Computed values

an In vacancy near the pseudomorphic In0.5Ga0.5As/InP(001) interface (2.2 Å into the In0.5Ga0.5As from interface 1, at a site bonded to 4 As, Fermi level at the VBM of In0.5Ga0.5As, against tetragonal In) was studied in r2SCAN meta-GGA (remark: one site in one model; the defect moves or rebonds away from this site; not checked against measurements), where its E^f (q = +3) equals 3.57 eV, its E^f (q = +2) equals 3.44 eV and its E^f (q = +1) equals 2.86 eV.
A Ga atom (bonded to 5 O; to 4 O without the defect; 3.55 Å from the defect) at an O vacancy holding two H (charge 0; as two H on metals; the missing O was bonded to 1 In and 2 Ga; nearest metals Ga at 2.0 Å, In at 2.0 Å, Ga at 2.4 Å, Ga at 3.0 Å and Ga at 3.2 Å) in amorphous In-Ga oxide (In:Ga = 1:5) was studied in LAK on r2SCAN geometries (remark: such values missed their lab check; a learned potential made the glass), where its gallium-71 quadrupolar coupling C_Q equals 11.2 MHz.
The reaction OMe* → O* + CH3* (ligand's decomposition on a metal; following MeOH → OMe* + H) on bare Co(0001) (0.84 nm² cell) was studied in rev-vdW-DF2//r2SCAN+rVV10 (remark: not checked against measurements), where its reaction energy (ΔE_rxn) equals -0.31 eV.
diffusion of the pair of substitutional B and a vacancy on Si sites along the coincidence interface of Si-terminated NiSi2(111) with O-terminated α-quartz SiO2(0001) (7:4 heterointerface supercell, azimuthal angle 19.1°, misfit strain of 2.4% and 2.4% accommodated in SiO2) was studied in RPBE (remark: the same calculation in r2SCAN missed its lab check; an idealized interface; a lower path may exist), where its migration barrier along [-101] equals 2.41 eV, its migration barrier along [1-21] equals 2.41 eV, its excess migration barrier over bulk for the easiest direction equals 1.07 eV and its migration barrier in the easiest direction minus the bulk's, plus the segregation energy equals 0.13 eV.